Simulation summary

Calculations on Sb-doped m-Hf0.5Zr0.5O2 (P21/c), 12.5 cat% Sb, with 3.12% compensating O vacancies (stress-free, one quasi-random Hf14Zr14Sb4O62 cell) with HSE06 (remark: not checked against measurements) yield a calculated E_g (counting any defect levels) of 3.3 eV.

With optB88-vdW//r2SCAN+rVV10, we obtain for the reaction Ru(tmm)(CO)3 → Ru(tmm)(CO)2* + CO* (Ru(tmm)(CO)3 = tricarbonyl(trimethylenemethane)ruthenium) at a full inhibitor layer of benzotriazole (bound by benzotriazole → C6H5N3*; 1.9 per nm²), less one molecule per cell, on Ru (0001), bare (1.57 nm² cell) (remark: not checked against measurements) a transition-state energy relative to the separated reactants of -2.92 eV, an E_TS(inhibited) − E_TS(uninhibited), each at its best site of 0.23 eV and an energy change of reaction from isolated reactants to adsorbed products of -3.10 eV.

Calculations on a titanium interstitial in monoclinic HfO2 [P21/c] (charge +4, atom: Ti with 5 O at 1.83 to 1.97 Å and 2 Hf at 2.62 to 2.83 Å, part of the defect) with PBEsol ΔSCF on r2SCAN geometries (remark: such values missed their lab check, which had only other elements; less sure, as charge may have moved towards the hole) yield a Ti 2p BE shift referenced to the titanium-on-hafnium defect with charge 0 of 0.35 eV.

With RPBE at r2SCAN's lattice, we obtain for a tellurium–oxygen defect pair (Te_Si–O_i) in Si (charge +1, Cs symmetry, local vibrational mode: the highest of 2, an asymmetric Si-O-Si stretch) a harmonic wavenumber for a supercell of 64 lattice sites with single-k-point sampling of 1067 cm^-1.

Calculations on intermetallic LaAu2 [P6/mmm] (r2SCAN structure) with LAK + Boltzmann transport with a constant mean free path (remark: the same calculation in r2SCAN missed its lab check; the lattice has imaginary phonons at 295 K in one or more functionals) yield a weak-field ordinary Hall coefficient at 295 K with the magnetic field along the a axis of 0.753 ×10⁻¹⁰ m³/C, a R_H (ordinary, B → 0, B ∥ c, T = 295 K, negative if electron-like) of 0.755 ×10⁻¹⁰ m³/C and a low-field ordinary Hall constant at 295 K, averaged over field directions (positive if hole-like) of 0.754 ×10⁻¹⁰ m³/C.

Calculations on the nickel (111) surface with adsorbed NH2 (0.85 nm² cell) with rev-vdW-DF2 yield a work function at an adsorbate density of 9.4 nm⁻² of 3.12 eV and an average QTAIM (Bader) charge per adsorbate at 9.4 nm⁻² of -0.42 e.

Calculations on the 14 non-hydroxyl O atoms (those within 4 Å of the defect) at interstitial H (charge +1; as a hydroxyl; nearest metals Ga at 2.4 Å, In at 2.4 Å, In at 2.7 Å, Zn at 2.8 Å and Zn at 3.0 Å) in amorphous mixed oxide of indium, gallium and zinc in the atomic proportions 2:1:2 with r2SCAN (remark: not checked against measurements; a learned potential made the glass; without the cell's charged background, about 0.2 eV higher per unit of positive charge) yield a mean initial-state chemical shift in O 1s binding energy with respect to the same sites in the defect-free host of 0.14 eV.

With PBEsol, we obtain for hcp Os (11-21)[1-100] symmetric tilt grain boundary (remark: the same calculation in r2SCAN missed its lab check) a GB energy of 1.322 J/m².

Calculations on the first intermediate in the aqueous cleavage of the Si-H bond of SiH2(SiH3)-H (a cluster model of silicon) by OH⁻ (3 further explicit waters, etchant at 1 mol/L, associative path; at this point: adduct) with ωB97M-V/SMD//B3LYP-D4 yield a Si(central)–H(leaving) Wiberg index of 0.90, an intrinsic atomic orbital (IAO) charge on the Si center of 0.54 e, a leaving H atom charge (IAO) of -0.19 e and a WBI of the newly formed Si–O bond of 0.35.

Calculations on the unimolecular decomposition Ir(O)H⁻ → H⁻ + IrO in vacuum with ωB97M-V//ωB97X-D3(BJ) (remark: not checked against measurements; a ground state's spin is unsure) yield a dissociation energy (T = 0 K) of 4.28 eV.

With RPBE, we obtain for Cd migration along the Σ9 (221)[1-10] symmetrical tilt grain boundary in fcc Cu (remark: the same calculation in r2SCAN missed its lab check; may depend on the cell's width) a cadmium interstitial or interstitialcy migration barrier in the [11-4] direction of 0.65 eV.

With PBE0-D3(BJ), we obtain for gaseous PbEt a magnitude of the dipole moment of 0.08 D, an E(HOMO) of -4.42 eV, a calculated HOMO-LUMO energy gap of 1.79 eV, a zero-point energy (ZPE) of 165.0 kJ mol⁻¹, a S°(298 K) of 316 J/(mol K) and a harmonic vibrational frequency of the most intense IR band of 3016 cm^-1.

Calculations on an O atom (bonded to 2 In and 1 Ga; 3.41 Å from the defect) at an O vacancy holding one H (charge +1; as H on metal; the missing O was bonded to 1 In, 1 Ga and 1 Zn; nearest metals Ga at 1.8 Å, Zn at 1.9 Å, In at 2.2 Å, Zn at 3.2 Å and Ga at 3.2 Å) in amorphous InGaZnO4 generated with a cooling rate of 270 K/ps with r2SCAN (remark: such values missed their lab check; a learned potential made the glass) yield a C_Q(¹⁷O) of 4.95 MHz and an electric field gradient asymmetry parameter of 0.15.

With PBEsol, we obtain for polar orthorhombic (Pca21) Hf0.5Zr0.5O2 with Al on 3.12% of the cation sites, Ga on 3.12% of the cation sites and compensating vacancies on 1.56% of the O sites (stress-free, one quasi-random Hf15Zr15AlGaO63 cell, uniform polarization reversal through the tetragonal structure) (remark: the same calculation in r2SCAN+rVV10 missed its lab check; the tetragonal structure is distorted; real films switch at far lower fields) an intrinsic coercive field from the maximum slope of the switching path, forward of 8.6 MV/cm and an intrinsic coercive field from max. dE/dP along the path, backward switching of 5.8 MV/cm.

Calculations on the transition state in the aqueous cleavage of the Ge-Si bond of Ge(OSiH3)(SiH3)2-SiH3 (a cluster model of SiGe under its native oxide) by water (3 further explicit waters, in pure water, direct path with no adduct; at this point: Ge-O forms, Ge-Si breaks and H transfer) with ωB97M-V/SMD//B3LYP-D4 yield a Ge(central)–Si(leaving) Wiberg index of 0.08, an intrinsic atomic orbital (IAO) charge on the Ge center of 0.78 e, a leaving Si atom charge (IAO) of -0.18 e and a WBI of the forming Ge–O bond of 0.56.

With rev-vdW-DF2//r2SCAN+rVV10, we obtain for the etch step (*Ge)(*GeH)2GeH + H2O(g) + H2O(g) → (*Ge)(*GeH)GeH(OH) + *GeH2 + H2O(g) (H2O breaking the Ge-Ge chain bond, with a second H2O as the proton's relay) on Ge(110), with one H on each top Ge atom (1.36 nm² cell) (remark: not checked against measurements) an E_coads (both molecules before reaction, negative when bound) of -0.48 eV, an E_rxn (non-interacting products minus non-interacting reactants) of 1.00 eV, an adsorbed product complex energy with respect to the isolated reactants of 0.68 eV and a desorption energy of the gas-phase product of 0.32 eV.

With optB88-vdW//r2SCAN+rVV10, we obtain for the reaction MoOCl4 → MoCl4* + O* at a full inhibitor layer of aniline (bound by aniline → C6H6N* + ½ H2; 2.6 per nm²) on bare Mo(110) (1.54 nm² cell) (remark: not checked against measurements) an energy change of reaction from isolated reactants to adsorbed products of -2.06 eV.

With r2SCAN, we obtain for an O atom (bonded to 1 In, 1 Ga and 1 Zn at 1.86 to 2.04 Å) in amorphous mixed oxide of indium, gallium and zinc in the atomic proportions 2:3:1 (defect-free, quenched sample 2) (remark: such values missed their lab check; a learned potential made the glass) a C_Q(¹⁷O) of 4.91 MHz and an electric field gradient asymmetry parameter of 0.81.

With r2SCAN, we obtain for an O vacancy holding one H in amorphous In-Ga-Zn oxide (In:Ga:Zn = 1:3:6) (charge -1, with H bonded to Zn at 1.68 Å, Ga at 1.90 Å, Zn at 2.22 Å, and 2.42 Å from the nearest O) (remark: a learned potential made the glass; this method's wavenumbers just missed their lab check) a harmonic ν_max of H of 1369 cm^-1 and a net charge on H by Bader partitioning of -0.48 e.

With LDA on r2SCAN+rVV10 geometries, we obtain for a free-standing (011) film of 8 cation layers cut from polar orthorhombic (Pca21) Hf0.5Zr0.5O2 (polar axis c, Hf and Zr in alternate planes, with 5 H2O taken up on each face per 37 Å² cell) (remark: not checked against measurements) a parent bulk phase energy with the monoclinic (P21/c) bulk set to zero of 43.3 meV per cation.

Calculations on the reaction O-H* + SiMe3(OMe) + NH3 → O-SiMe3* + MeOH + NH3 (first ligand exchange) on silanol-terminated SiO2(101) in the α-cristobalite structure, α_OH = 4.9 OH/nm² (single silanols only) (1.63 nm² cell) with ωB97M-V//r2SCAN+rVV10 with a CCSD(T) cluster correction (remark: not checked against measurements) yield a pre-reaction co-adsorption energy of both molecules, negative for binding of -1.47 eV, a reaction energy with both reactants and products at infinite separation of -0.38 eV, a product-complex energy relative to the separated reactants (products adsorbed, not yet desorbed) of -1.42 eV and an energy cost of releasing both volatile products from the surface into the gas phase of 1.04 eV.

Calculations on *CH3C(CH)CH3 → *CH3C(C)CH3 + *H over Ir(111) with harmonic transition-state theory on r2SCAN+rVV10//rev-vdW-DF2 (remark: the same calculation in rev-vdW-DF2 missed its lab check on barriers) yield a log10 of the rate constant of the forward reaction in s⁻¹ at 200 °C of 13.0, a log10 of the rate constant of the forward reaction in s⁻¹ at 300 °C of 13.1, a log10 of the rate constant of the forward reaction in s⁻¹ at 400 °C of 13.1 and a 300 °C reverse rate constant per site at unit coverages, log10(k/s⁻¹) of 5.3.

With r2SCAN+rVV10, we obtain for one Na atom on free-standing monolayer 1H-WSe2 with two neighbouring Se vacancies in the upper face (remark: this method missed its lab check) an E_sheet + E_free atom − E_sheet+atom at the most stable site of 2.12 eV, a ΔE_TS for atom permeation, referenced to the gas-phase atom of 3.83 eV, an energy change on moving one Na atom from the bulk to its most stable site of -0.99 eV, an E_f of the penetration transition state (μ_Na = bulk Na) of 4.96 eV, an energy at the global minimum site vs. adatom on the pristine sheet of -1.32 eV and a transition-state energy for passing through the sheet, relative to an adatom on the pristine sheet of 4.63 eV.

With r2SCAN, we obtain for V_O in amorphous In-Zn-O (In:Zn = 1:3 at. ratio) (153-atom sample no. 6, Fermi level at the conduction band minimum, against ½O2) (remark: a learned potential made the glass; not checked against measurements) a ΔE_f of the most stable configuration among the sites, q = +2 of 1.21 eV and a ΔE_f of the most stable configuration among the sites, q = 0 of 2.87 eV.